Simulation summary

PBE+D3(BJ) gives an As_S center (next to 3 Re) in SnReS4 [P-6m2] (1 in 16) a DOS within ~0.4 eV of E_F of 0.317 states/eV per atom.

SCAN gives TiMo2NbS8 [P3m1] a DOS within ~0.4 eV of E_F of 0.283 states/eV per atom.

PBEsol gives a sheet of FeCrO4 (remark: doubtful) a DOS within ~0.4 eV of E_F of 0.877 states/eV per atom and a spin polarisation near the Fermi level of -12.71 %.

LDA predicts that a Sb_Si center in SiSn [R-3m] (1 in 14) has a DOS within ~0.4 eV of E_F of 0.255 states/eV per atom.

PBEsol gives an Y_La center in LaAu [Cmcm] (under -0.5% of biaxial strain in the (001) plane, 12.5% Y) a DOS within ~0.4 eV of E_F of 0.827 states/eV per atom.

PBEsol gives Cl substituting for C in TiMoC2 [R-3m] (1 in 14) a DOS within ~0.4 eV of E_F of 0.400 states/eV per atom.

rev-vdW-DF2 gives a vanadium-on-molybdenum substitution in TiMoTe4 [P-6m2] (1 in 4) a DOS within ~0.4 eV of E_F of 0.594 states/eV per atom.

LDA gives a Si_Ge^0 center in W2GeSi3 [P2/m] (24-atom cell) a DOS within ~0.4 eV of E_F of 0.159 states/eV per atom.

PBEsol predicts that Si2C [C2221] has a DOS within ~0.4 eV of E_F of 0.066 states/eV per atom.

optB88-vdW gives a Zn_Cu center in hcp copper (under -1.2% of biaxial strain in the (0001) plane, 4.17% Zn) a DOS within ~0.4 eV of E_F of 0.331 states/eV per atom.

PBE gives gamma-titanium monoaluminide a DOS within ~0.4 eV of E_F of 0.887 states/eV per atom.

r2SCAN gives a S_N center in rock-salt indium(III) nitride [Fm-3m] (1 in 16) a DOS within ~0.4 eV of E_F of 0.055 states/eV per atom.

PBEsol predicts that ruthenium metal (Ru) [Fm-3m] has a DOS within ~0.4 eV of E_F of 1.073 states/eV per atom, an isotropic shear modulus μ (Hill approximation) of 198.3 GPa, a VRH Young's modulus of 498.7 GPa, a stiffness matrix element C11 of 519.4 GPa, a stiffness matrix element C12 of 254.8 GPa and a stiffness matrix element C44 of 260.1 GPa. In the lab, Ru (P63/mmc) shows a shear modulus of 172 GPa. In the lab, Ru (hcp, P63/mmc) shows a Young's modulus of 422 GPa.

PBEsol predicts that a Mn_Ti center in Hf2TiC3 [P-3m1] (1 in 4) has a DOS within ~0.4 eV of E_F of 0.174 states/eV per atom, a spin polarisation near the Fermi level of -4.02 %, a net spin magnetization integrated over the cell of 2.593 μ_B and a largest local spin magnetic moment μ_spin of 2.427 μ_B.

PBEsol gives a neutral Si vacancy (site 5 of 8) in HfTiTa2Si8 [Pm] (24-atom cell) a DOS within ~0.4 eV of E_F of 0.306 states/eV per atom.

PBE gives a P_C center in Si2CGe [R3m] (1 in 7) a DOS within ~0.4 eV of E_F of 0.222 states/eV per atom.

r2SCAN predicts that orthorhombic palladium monogermanide has a DOS within ~0.4 eV of E_F of 0.259 states/eV per atom.

LDA gives CrZn3As2Cl2 [Cmm2] a DOS within ~0.4 eV of E_F of 0.228 states/eV per atom, a spin polarisation near the Fermi level of 84.65 % and a largest local spin magnetic moment μ_spin of 3.940 μ_B.

AM05 gives Pt4Ni3PdSi8 [Pm] a DOS within ~0.4 eV of E_F of 0.290 states/eV per atom.

rVV10 predicts that a C_N center (site 2 of 7) in Al4B4N7As [Pm] (3.57% C) (remark: doubtful: the k-mesh, or the interpolation on it, may be too coarse) has a DOS within ~0.4 eV of E_F of 0.017 states/eV per atom.

PBE predicts that Ce [Fm-3m] has a DOS within ~0.4 eV of E_F of 2.548 states/eV per atom.

PBEsol predicts that a neutral Hf vacancy in HfTa4C5 [R-3m] (40-atom cell) has a DOS within ~0.4 eV of E_F of 0.286 states/eV per atom.

PBE predicts that Ta2NbN3 [Pmc21] has a DOS within ~0.4 eV of E_F of 0.124 states/eV per atom.

r2SCAN+D3(BJ) predicts that KSnO3 [P4mm] (remark: doubtful) has a DOS within ~0.4 eV of E_F of 0.736 states/eV per atom.

optB88-vdW predicts that WNbSe2Te2 [P3m1] has a DOS within ~0.4 eV of E_F of 0.469 states/eV per atom.

LAK predicts that an O_N center in HfWN2 [P-6m2] (25% O) has a DOS within ~0.4 eV of E_F of 0.372 states/eV per atom.

PBEsol predicts that Co3NiB2 [Cmmm] has a DOS within ~0.4 eV of E_F of 0.980 states/eV per atom, a spin polarisation near the Fermi level of -42.34 % and a largest local spin magnetic moment μ_spin of 0.982 μ_B.

optB88-vdW predicts that a neutral Sn-on-Cu antisite in SnCuO2 [P4mm] (32-atom cell) has a DOS within ~0.4 eV of E_F of 0.348 states/eV per atom.

PBE predicts that TaNbN [P31m] has a DOS within ~0.4 eV of E_F of 0.397 states/eV per atom.

PBEsol gives an Au_Pt center in fluorite-type PtGa2 (1 in 8) (remark: doubtful) a DOS within ~0.4 eV of E_F of 0.427 states/eV per atom.

PBEsol predicts that HfTa3O8 [I4/mmm] (remark: doubtful) has a DOS within ~0.4 eV of E_F of 0.811 states/eV per atom.

rev-vdW-DF2 gives a neutral Ti vacancy (next to 12 Co, 2 Nb and 2 Ti) in Ti3NbCo8 [P-4m2] (24-atom cell) a DOS within ~0.4 eV of E_F of 1.391 states/eV per atom.